Calculated properties

With RPBE ΔSCF on r²SCAN+rVV10 geometries, we obtain for a surface Mo atom (bonded to H and 10 Mo; level with the adsorbate-free surface's top heavy atom; one of 4 alike) beside the adsorbed product of the step H2 → H* + H* (H2 dissociates at a bond to H) on bare Mo(110) (coverage 0.89 per nm²) (remark: the product may have lower forms) a core-level Mo 3d5/2 binding energy (from the Fermi level, calibrated to one measured line) of 227.73 eV and a core-level Mo 3d5/2 binding-energy shift (relative to the substrate's own line) of -0.17 eV.